DFT results

9.7 nm⁻² geminal-silanol α-quartz SiO2(0001) modified by Cl replacement of OH at 6.3 nm⁻², recoil ejection of SiCl2 from the surface, outward momentum normal to the surface imparted to the entire SiCl2 moiety, attached via 2 Si–O bonds with its Si lying 3.86 Å beneath the topmost atom, 1.44 nm² simulation cell, 0 K / r2SCAN molecular dynamics (remark: not checked against measurements; a weaker kick already tears the group apart; the threshold for a recoil of one of its atoms alone could be quite different) / minimum recoil energy for the Si to leave as SiO(ClH) 27.2 eV
monoclinic hafnium oxide in P2_1/c, sulfur on the oxygen site adjacent to scandium on the hafnium site, defect charge +3, O site with CN = 3, C1 point symmetry / RPBE at r2SCAN's lattice / average S–O bond length over 2 bonds to the defect S 1.667 Å